ordered TiPdZnIn₀.₅Al₀.₅ (P4̄m2, no. 115)
functional: BEEF-vdW
ΔEf: -0.39 eV atom⁻¹

2H-CuGaO₂
functional: DFT-PBEsol
isotropic aggregate VS: 3.144 km/s
Debye temperature from elastic constants: 473.2 K